DFT results

- the aqueous cleavage of the Si-N bond of SiF3-NHSiH3 (a cluster model of silicon nitride) by water, 2 further explicit waters, in pure water, associative path: ωB97M-V/SMD//B3LYP-D4 (remark: this method missed its lab check; no saddle was found, so a constrained structure stands in for it) electronic energy of the fifth transition state (Si–N bond breaking) relative to the isolated reactants -51.2 kJ mol⁻¹